With Boltzmann equation in r2SCAN+U, with Cu's mass set to 16, we obtain for SrCu2O2 (I41/amd) (temperature: 300, mass of: Cu, mass: 16.0) an average lattice thermal conductivity at room temperature (BTE, r2SCAN+U) with the atomic mass of one element changed of 3.99 W m-1 K-1, a κL along the highest-κL direction with one element's mass modified (BTE, r²SCAN+U, 300 K) of 4.13 W m-1 K-1, a lattice thermal conductivity along the least conductive direction at room temperature (BTE, r2SCAN+U, atomic mass of one element modified) of 3.71 W m-1 K-1, a ratio of highest to lowest directional lattice thermal conductivity at room temperature from the Boltzmann transport equation with r2SCAN+U and a modified atomic mass for one element of 1.12, a r2SCAN+U BTE mean phonon thermal conductivity κph at room temperature with no isotope disorder and the mass of one element substituted of 4.01 W m-1 K-1 and a mean fractional linewidth ⟨Γ/ω⟩ at room temperature from the phonon BTE (r2SCAN+U, one element assigned a different mass) of 3.55 %.
Calculations on monoclinic Sr2GaGeN (P2_1/m, monoclinic) with r2SCAN+rVV10 yield a lattice contribution to the thermal conductivity at room temperature, maximized over direction (Boltzmann equation, r2SCAN functional) of 5.98 W m-1 K-1.